Task: estimate the r2SCAN result for Ti₂PdPtAl₂ (P6̄m2).
Answer: mean Bader atomic volume of titanium 10.8 Å³, mean Bader atomic volume of palladium 25.2 Å³, mean Bader atomic volume of platinum 29.1 Å³ and mean Bader atomic volume of aluminum 8.0 Å³

Task: estimate the r2SCAN result for YNbSi (P4/nmm).
Answer: modulus of elasticity in shear 54.7 GPa, Young's modulus 140 GPa, Poisson's ratio (μ) 0.28, ρ_calc 5.57 g/cm³, modulus of hydrostatic compression 106 GPa and universal elastic anisotropy index 2.9